Computed values

We ran GFN1-xTB (tight binding) on Ge$_{2}$C$_{3}$Si$_{3}$ (P3m1, no. 156) and found that its volume is 14.8 Å³/atom.